DFT results

zinc-blende AlP [F-43m], Ge on P's site | HSE06 (remark: not checked against measurements) | max. stable charge state q 1 e | lowest stable charge state q -1 e
cubic scandium(III) oxide, Si_{Sc} defect, substitutional on Wyckoff letter d (multiplicity 24), surrounded by 6 oxygen atoms averaging 2.12 Å away | HSE06 (remark: this method missed its lab check) | max. stable charge state q 1 e | lowest stable charge state q -1 e